{"formula": "Cu2Ag (11-20) surface", "sg": "P-3m1", "case": "thickness t = 4.0 Å", "xc": "EAM (force field)", "specific surface energy [J m⁻²]": 1.25}